DFT results

When the gas-phase dissociative ionization e⁻ + AlCl3(thf) → AlCl3⁺ + THF + 2 e⁻ (thf: tetrahydrofuran) is calculated with PBE0-D3(BJ)//ωB97X-D3(BJ) (remark: not checked against measurements), the thermochemical threshold energy at 0 K is 12.75 eV.
We ran CCSD(T)//ωB97X-D3(BJ) on the gas-phase dissociative ionization e⁻ + SiH2Me → SiH2⁺ + CH3 + 2 e⁻ (remark: not checked against measurements) and found that its thermochemical threshold energy at 0 K is 11.83 eV.
When CuI(g) + e⁻ → Cu(g) + I⁻(g) is calculated with r2SCAN-D4//ωB97X-D3(BJ) (remark: not checked against measurements), the thermochemical threshold energy at 0 K is -0.16 eV.
We ran ωB97M-V//ωB97X-D3(BJ) on the gas-phase ion-pair formation e⁻ + Zr(NMe2) → Zr⁺ + NMe2⁻ + e⁻ (remark: not checked against measurements; a ground state's spin is unsure; an atom's spin-orbit lowering may be too small) and found that its thermochemical threshold energy at 0 K is 9.51 eV.
When the electron-induced fragmentation of gas-phase IO into I⁺, a neutral oxygen atom and 2 outgoing electrons is calculated with ωB97M-V//ωB97X-D3(BJ) (remark: not checked against measurements), the thermochemical threshold energy at 0 K is 12.48 eV.
We ran r2SCAN-D4//ωB97X-D3(BJ) on the gas-phase dissociative electron attachment e⁻ + AcOMe → CH3OC(O)CH2⁻ + H (parent molecule: methyl acetate) (remark: not checked against measurements) and found that its thermochemical threshold energy at 0 K is 2.46 eV.
When the C2HF3⁻ + F dissociation channel of electron attachment to an isolated CF3CHF molecule (parent molecule: 1,2,2,2-tetrafluoroethyl radical) is calculated with r2SCAN-D4//ωB97X-D3(BJ) (remark: not checked against measurements), the thermochemical threshold energy at 0 K is 3.56 eV.
When the gas-phase dissociative electron attachment e⁻ + Mo(NCMe) → Mo⁻ + MeCN (NCMe: acetonitrile) is calculated with ωB97M-V//ωB97X-D3(BJ) (remark: not checked against measurements), the thermochemical threshold energy at 0 K is -0.04 eV.
When the gas-phase dissociative electron attachment e⁻ + SbH2(OiPr) → SbH(OiPr) + H⁻ is calculated with ωB97M-V//ωB97X-D3(BJ) (remark: not checked against measurements), the thermochemical threshold energy at 0 K is 1.93 eV.
We ran PBE0-D3(BJ)//ωB97X-D3(BJ) on the IrFCl2⁻ + Cl dissociation channel of electron attachment to an isolated IrFCl3 molecule (remark: not checked against measurements) and found that its thermochemical threshold energy at 0 K is -0.63 eV.
When the process C2H5Br(g) + e⁻ → CH2BrCH2⁺(g, rearranged) + H(g) + 2e⁻ (parent molecule: bromoethane) is calculated with r2SCAN-D4//ωB97X-D3(BJ), the thermochemical threshold energy at 0 K is 11.75 eV.
We ran PBE0-D3(BJ)//ωB97X-D3(BJ) on the gas-phase ion-pair formation e⁻ + AlEt2Cl → AlEtCl⁻ + C2H5⁺ + e⁻ (remark: not checked against measurements) and found that its thermochemical threshold energy at 0 K is 9.82 eV.